Computed values

Within r2SCAN, Ti2Ag2C (R-3m) is found to have a bulk modulus of 123 GPa.
Within r2SCAN, In17PaMo2TcO36 (P1) is found to have a bulk modulus of 164 GPa.
Within r2SCAN, Zr7SnO16 (P1) is found to have a bulk modulus of 195 GPa.
Ca2CoMoO6 (P21/c) was studied in r2SCAN+U, where its bulk modulus equals 154 GPa.
La(SeO3)F (P21/c) was studied in r2SCAN, where its bulk modulus equals 63 GPa.
Within r2SCAN+U, Mg11Mo12O48 (P-1) is found to have a bulk modulus of 51 GPa.
Li8Cd2As2Se3 (R-3m) was studied in r2SCAN+rVV10, where its bulk modulus equals 41 GPa.
Within r2SCAN+rVV10, half-Heusler HfPdSn is found to have a bulk modulus of 140 GPa.
Within r2SCAN+rVV10, thallium bismuth telluride (TlBiTe2) (R-3m) (no spin) is found to have a bulk modulus of 35 GPa.
ScMnCo (P4122) was studied in r2SCAN, where its bulk modulus equals 103 GPa.
Within r2SCAN, Hf2ReRh (Fm-3m) is found to have a bulk modulus of 209 GPa.
CuPt-ordered GaAs0.5P0.5 was studied in r2SCAN, where its bulk modulus equals 80 GPa.
Within r2SCAN, Mn2Cu2Sn3 (Pnma) is found to have a bulk modulus of 76 GPa.
Within r2SCAN, LiAg16Hg6RuSi8O32 (P1) is found to have a bulk modulus of 66 GPa.
ordered Mg0.25Cd0.75Se (P-43m) was studied in r2SCAN+rVV10, where its bulk modulus equals 53 GPa.
Within r2SCAN, Mn2Fe2BSb2 (I4/m) is found to have a bulk modulus of 86 GPa.
Within r2SCAN, TlInP2 (R3m) is found to have a bulk modulus of 61 GPa.
Mg3Cu2 (C2/m) was studied in LDA, where its bulk modulus equals 63 GPa.
Within r2SCAN, PdHf7O16 (P1) is found to have a bulk modulus of 224 GPa.
Within r2SCAN, rubidium tungstate (Rb2WO4) (C2/m) is found to have a bulk modulus of 29 GPa.
IrSiP3 (Pc) was studied in r2SCAN, where its bulk modulus equals 163 GPa.
Sc2TeS2 (Immm) was studied in r2SCAN, where its bulk modulus equals 55 GPa.
Within r2SCAN, Y7Ir16O45(BO3) (P31m) is found to have a bulk modulus of 145 GPa.
Sb4Te3 (R-3m) was studied in r2SCAN+D4, where its bulk modulus equals 32 GPa.